{"compound": "NaCuSe", "space_group": "#129", "system": "uniaxially strained by +1.2% along [110]", "method": "RPBE", "frequency of the lowest Γ-point optical mode (negative values denote imaginary frequencies) [1/cm]": 62.21}
{"compound": "ordered Ta0.5Nb0.5P", "space_group": "#44", "system": "uniaxially strained by +1% along [100]", "method": "DFT-PBEsol", "remark": "doubtful: the k-mesh, or the interpolation on it, may be too coarse", "frequency of the lowest Γ-point optical mode (negative values denote imaginary frequencies) [1/cm]": 160.7}
{"compound": "YAl2", "space_group": "Fd-3m", "method": "DFT-PBE", "frequency of the lowest Γ-point optical mode (negative values denote imaginary frequencies) [1/cm]": 156.5}
{"compound": "ordered In0.25Al0.75Sb", "space_group": "#160", "method": "PET-OMat-S (machine-learned potential)", "frequency of the lowest Γ-point optical mode (negative values denote imaginary frequencies) [1/cm]": 31.16}
{"compound": "HfPtPd2Ge2", "space_group": "#10", "method": "PET-OMAD-S (machine-learned potential)", "frequency of the lowest Γ-point optical mode (negative values denote imaginary frequencies) [1/cm]": 38.38}
{"compound": "sodium bismuth sulfide (NaBiS2)", "space_group": "#166", "method": "PET-OMAD-S (machine-learned potential)", "frequency of the lowest Γ-point optical mode (negative values denote imaginary frequencies) [1/cm]": 92.73}
{"compound": "wurtzite zinc sulphide", "method": "DFT-PBE", "frequency of the lowest Γ-point optical mode (negative values denote imaginary frequencies) [1/cm]": 67.05, "direction-averaged optical dielectric constant": 5.845, "expt.": "ZnS (cubic, F-43m): electronic permittivity 5.13"}
{"compound": "CdZnSeTe", "space_group": "R3m", "method": "MACE-MPA-0 (machine-learned potential)", "frequency of the lowest Γ-point optical mode (negative values denote imaginary frequencies) [1/cm]": 40.11}
{"compound": "Mg2SbBr", "space_group": "R3m", "method": "SevenNet-0+D3(BJ) (machine-learned potential)", "remark": "doubtful: it relaxed to a cell whose proportions differ from the given one's by over 8%", "frequency of the lowest Γ-point optical mode (negative values denote imaginary frequencies) [1/cm]": 35.49}
{"compound": "ordered Zr0.25Hf0.75O2", "space_group": "#10", "method": "DFT-PBE", "frequency of the lowest Γ-point optical mode (negative values denote imaginary frequencies) [1/cm]": 75.63}
{"compound": "antifluorite Na2S", "space_group": "Fm-3m", "system": "-1.6% biaxial strain in the (001) plane", "method": "DFT (LDA)", "frequency of the lowest Γ-point optical mode (negative values denote imaginary frequencies) [1/cm]": 196.7}
{"compound": "SrPbZr2O6", "space_group": "#38", "method": "MACE-MPA-0+D3(BJ) (machine-learned potential)", "frequency of the lowest Γ-point optical mode (negative values denote imaginary frequencies) [1/cm]": 45.90}
{"compound": "ZnAuAlO4", "space_group": "#160", "method": "MACE-MPA-0 (machine-learned potential)", "frequency of the lowest Γ-point optical mode (negative values denote imaginary frequencies) [1/cm]": -225.3}
{"compound": "ScPbPBr2", "space_group": "#187", "method": "rVV10", "frequency of the lowest Γ-point optical mode (negative values denote imaginary frequencies) [1/cm]": -77.40}
{"compound": "ordered InSe0.5S0.5", "system": "two-dimensional crystal, isotropic in-plane strain of +1.2%", "method": "PET-OMat-S (machine-learned potential)", "frequency of the lowest Γ-point optical mode (negative values denote imaginary frequencies) [1/cm]": 38.75}
{"compound": "CdHgZnTe3", "space_group": "#156", "system": "(0001) in-plane biaxial strain of -2.4%", "method": "PET-MAD-S 1.6 (machine-learned potential)", "frequency of the lowest Γ-point optical mode (negative values denote imaginary frequencies) [1/cm]": 23.31}
{"compound": "RbSrClI2", "space_group": "#123", "system": "at 4 GPa", "method": "DFT-PBE", "frequency of the lowest Γ-point optical mode (negative values denote imaginary frequencies) [1/cm]": -53.02, "direction-averaged optical dielectric constant": 3.173, "static refractive index n(0) averaged over directions": 1.781, "ne − no": -0.076}
{"compound": "LuRu5", "space_group": "#191", "method": "MACE-MPA-0 (machine-learned potential)", "frequency of the lowest Γ-point optical mode (negative values denote imaginary frequencies) [1/cm]": -57.99}
{"compound": "GaAl2", "space_group": "P-3m1", "system": "+2.4% biaxial strain in the (0001) plane", "method": "PET-OMat-S (machine-learned potential)", "frequency of the lowest Γ-point optical mode (negative values denote imaginary frequencies) [1/cm]": 58.32}
{"compound": "ordered Hf0.5Zr0.5Cr2N3", "space_group": "#156", "method": "PET-OMat-S (machine-learned potential)", "frequency of the lowest Γ-point optical mode (negative values denote imaginary frequencies) [1/cm]": -60.26}
{"compound": "Hf3Nb3CN5", "space_group": "#99", "method": "PET-OMat-S (machine-learned potential)", "frequency of the lowest Γ-point optical mode (negative values denote imaginary frequencies) [1/cm]": 37.32}
{"compound": "Ga4Al3Sb3As4", "space_group": "#160", "method": "PET-MAD-S 1.6 (machine-learned potential)", "frequency of the lowest Γ-point optical mode (negative values denote imaginary frequencies) [1/cm]": 30.80}
{"compound": "wurtzite AlAs", "space_group": "P63mc", "system": "-3% biaxial strain in the (10-10) plane, other dimensions held", "method": "DFT-PBEsol", "frequency of the lowest Γ-point optical mode (negative values denote imaginary frequencies) [1/cm]": 54.93}
{"compound": "Pb2SSe", "space_group": "R-3m", "method": "DFT-PBE", "frequency of the lowest Γ-point optical mode (negative values denote imaginary frequencies) [1/cm]": 34.87}
{"compound": "Mg2AsCl", "space_group": "#160", "method": "PET-OMat-S+D3(BJ) (machine-learned potential)", "frequency of the lowest Γ-point optical mode (negative values denote imaginary frequencies) [1/cm]": 62.14}
{"compound": "CoPtPdNi", "space_group": "#65", "method": "EAM (force field)", "frequency of the lowest Γ-point optical mode (negative values denote imaginary frequencies) [1/cm]": 67.79}
{"compound": "MoSiC2", "space_group": "P63mc", "method": "PET-MAD-S 1.6 (machine-learned potential)", "frequency of the lowest Γ-point optical mode (negative values denote imaginary frequencies) [1/cm]": 85.10}
{"compound": "wurtzite gallium(III) nitride", "space_group": "#186", "system": "(11-20) in-plane biaxial strain of +3%", "method": "DFT-PBEsol", "frequency of the lowest Γ-point optical mode (negative values denote imaginary frequencies) [1/cm]": 134.9}
{"compound": "wurtzite InSb", "space_group": "P63mc", "method": "PET-OMAD-S (machine-learned potential)", "frequency of the lowest Γ-point optical mode (negative values denote imaginary frequencies) [1/cm]": 32.91}
{"compound": "LaB6", "space_group": "Pm-3m", "system": "+4.5% shear strain between [110] and [001]", "method": "DFT-PBE", "frequency of the lowest Γ-point optical mode (negative values denote imaginary frequencies) [1/cm]": 159.5}
{"compound": "hexagonal perovskite cesium magnesium trichloride", "method": "DFT-PBE", "frequency of the lowest Γ-point optical mode (negative values denote imaginary frequencies) [1/cm]": 30.06, "direction-averaged optical dielectric constant": 2.624, "static refractive index n(0) averaged over directions": 1.620, "ne − no": 0.017}
{"compound": "alpha′-Ag3In", "space_group": "#221", "method": "revPBE+D3(BJ)", "frequency of the lowest Γ-point optical mode (negative values denote imaginary frequencies) [1/cm]": 108.7}